Calculated properties

| Formula | Symmetry | Theory | Remark | Energy of mixing from Cd3Hg2SeTe4 and Cd3Zn2SeTe4 in the R3m structure [meV/atom] |
|---|---|---|---|---|
| monoclinic Cd<sub>6</sub>Zn<sub>3</sub>HgSe<sub>2</sub>Te<sub>8</sub> | Pm | HSE06 | doubtful: it includes the strain energy of another functional's geometry | 0.485 |